DFT results

AlO [No. 92] was studied in MACE-MPA-0+D3(BJ) (machine-learned potential), where its cell volume per atom equals 15.1 Å³/atom.